First-principles data

Q: What does r²SCAN give for BaMnCoAs2 in I-4m2, No. 119?
A: The magnetic moment per atom is 0.00 μ_B/atom.

Q: What does r2SCAN+U give for Rb3FeO3 in C2/m, No. 12?
A: The magnetic moment per atom is 0.00 μ_B/atom.

Q: What does r²SCAN give for YbAl2C2 in P-3m1?
A: The magnetic moment per atom is 0.03 μ_B/atom.

Task: estimate the r2SCAN+U result for azurite Cu3(CO3)2(OH)2.
Answer: magnetic moment per atom 0.00 μ_B/atom

Q: What does r2SCAN+U give for Ce2MnO4 in Fd-3m, No. 227?
A: The magnetic moment per atom is 0.00 μ_B/atom.

Q: What does r2SCAN+rVV10 give for RaGdCl5 in C2/c, No. 15?
A: The magnetic moment per atom is 1.00 μ_B/atom.

Task: estimate the r²SCAN result for Y6Rh2O in P21/c, No. 14.
Answer: magnetic moment per atom 0.06 μ_B/atom

Q: What does r2SCAN+U+rVV10 give for RbTlCo2Br8 in P-1, No. 2?
A: The magnetic moment per atom is 0.00 μ_B/atom.